compound & space group & case & method & remark & result \\
\hline
Al1 Mn3 Th2 & #166 & - & r²SCAN & - & modulus of rigidity (G) 46 GPa; E-modulus 111 GPa \\
In1 S5 Tb1 Zr1 & #36 & - & r²SCAN+rVV10 & - & V/N 21.9 Å^3/atom \\
B2 FeCo & #221 & double counting: fixed, bands: pbesol, kelvin: 600 & PBEsol+DMFT at 600 K with a fixed double counting & - & magnetic-ion contribution to the states at the poorer edge of the DMFT gap (0 if there is no gap or a wide band sets it) 0.00 %; mean long-time local moment on iron in dynamical mean-field theory 2.40 μ_B \\
beryllium dibromide & #29 & - & G0W0@r²SCAN (with r²SCAN's spin-orbit coupling added) & - & theoretical minimum direct band gap (G0W0+SOC) 7.26 eV; lowest direct bandgap relative to the fundamental bandgap (one-shot GW with spin-orbit interaction) 0.00 eV \\
Bi3 Ca3 Rh1 & #31 & - & r²SCAN & - & magnetic moment 0.00 μ_B/atom \\
Hf2Ni5N & P-3 & - & r²SCAN & - & ρ_calc 11.18 g cm⁻³; E_compound − E_competing phases 214 meV per atom; crystal binding energy relative to isolated atoms 5.62 eV/atom; DOS at the Fermi level 0.67 per eV per atom \\
Al1 Bi1 Si2 & #6 & - & r²SCAN+rVV10 & - & ΔEf 0.07 eV/atom \\
Ag1 Mo1 Na1 O4 & #74 & (001) facet, a different cut & r²SCAN & may be polar & surface energy γ 0.93 J/m2 \\